compound & space group & theory & remark & result \\
\hline
Y4MgAl12 & Im-3m, cubic & r²SCAN & - & mean Bader charge (Y) 1.44 e; mean Bader charge (Mg) 1.46 e; mean Bader charge (Al) -0.60 e \\
TiTa2NbB4 & Pmm2, orthorhombic & r²SCAN & - & interband ε2 (0.5 eV) 36; interband ε2 (0.75 eV) 32; interband ε2 (1 eV) 33; interband ε2 (1.25 eV) 30; interband ε2 (1.5 eV) 27; interband ε2 (2 eV) 19 \\
Ba2MgAg3Al4 & P-4m2, tetragonal & r²SCAN & - & interband ε2 (0.5 eV) 59; interband ε2 (0.75 eV) 40; interband ε2 (1 eV) 29; interband ε2 (1.25 eV) 25; interband ε2 (1.5 eV) 21; interband ε2 (2 eV) 12 \\
Sr2CuAu4Si3 & P-4m2, tetragonal & r²SCAN & - & plasma frequency 4.59 eV; rms Fermi velocity 6.89 ×10⁵ m/s; resistivity times mean free path 17.0 ×10⁻¹⁶ Ω m²; lowest plasma frequency 3.35 eV; highest plasma frequency 5.10 eV; resistivity times mean free path along best axis 13.7 ×10⁻¹⁶ Ω m² \\
Sr2RhH5 & I4mm & r²SCAN & - & nearest neighbours (Rh–H) 1.67 Å; nearest neighbours (Sr–H) 2.67 Å \\
Cs2Pd3(P2O7)2 & Cmc2_1, orthorhombic & r²SCAN shifted to the HSE06 gap & - & refractive index at long wavelengths 1.71; electronic permittivity 2.91; refractive index at 589 nm 1.74; birefringence at long wavelengths 0.048; birefringence at 589 nm 0.057; Abbe number 25 \\
BaYCuFeO5 & P4mm & HSE & - & calculated least direct gap 3.32 eV \\
Sr3In3Sn2 & Cmcm, orthorhombic & r²SCAN & - & states at the Fermi level 0.50 per eV per atom \\
HgV2(P2O7)2 & P-1 & r²SCAN+U & - & bulk modulus 69 GPa \\
VW2B4 & Immm, orthorhombic & r²SCAN & - & states at Fermi level with spin-orbit coupling 0.31 per eV per atom; cohesive energy with spin-orbit coupling 6.88 eV/atom \\
FrK2TaPo4 & I-42m, tetragonal & r²SCAN+rVV10 & One compound that might be among its lowest competing phases, Ta21Po13 (structure by analogy, space group P6mm, with 136 atoms in its primitive cell), went uncalculated, so the energy above the hull may be too low & energy above hull 27 meV/atom \\
VAgSb & P4/nmm, tetragonal & r²SCAN & - & mean Bader charge (V) 0.46 e; mean Bader charge (Ag) -0.01 e; mean Bader charge (Sb) -0.45 e \\
Fr3GaO3 & C2/m, monoclinic & r²SCAN + SOC & - & valence spin splitting 0.00 meV; valence spin splitting coefficient α 0.00 eV Å; conduction spin splitting 0.00 meV; conduction spin splitting coefficient α 0.00 eV Å \\
BaSrMg2In2 & P-3m1, trigonal & r²SCAN & - & reflectance (450 nm) 48 %; reflectance (550 nm) 46 %; reflectance (633 nm) 55 %; reflectance (650 nm) 57 % \\
Pd4Cu3Ag & P4/mmm & r²SCAN & - & volume 14.0 Å³ per atom \\
FrBaTaS4 & P2_1/m, monoclinic & r²SCAN+rVV10 shifted to the HSE06 gap & - & refractive index at long wavelengths 2.14; electronic permittivity 4.57; refractive index at 589 nm 2.24; birefringence at long wavelengths 0.063; birefringence at 589 nm 0.079; Abbe number 15 \\